Computed values

At the hybrid DFT (HSE06) level, a substitutional Ir impurity at the Mg site (IrMg) in wurtzite MgTe (space group P6_3mc) (doped with 6.25% iridium) shows an a-axis lattice constant of 4.559 angstrom, a unit cell dimension c of 7.429 angstrom, a ⟨d_NN⟩ (dopant site, 4-fold coordination) of 2.667 angstrom and a ΔV_atom/V_atom of -1.029 %.
According to DFT (r2SCAN), a substitutional Cd impurity at the Bi site (CdBi) in tetragonal Ca4Bi2Sb (space group I-42d) (1 out of 8) has an a-axis lattice constant of 9.590 angstrom, a unit cell dimension c of 9.652 angstrom, a ⟨d_NN⟩ (dopant site, 8-fold coordination) of 3.533 angstrom and a ΔV_atom/V_atom of 0.699 %.